| compound | symmetry | case | functional | atomic volume [Å^3/atom] |
|---|---|---|---|---|
| SrCu6F8 | R-3 | +1.5% biaxial strain in the (0001) plane | DFT-PBEsol | 12 |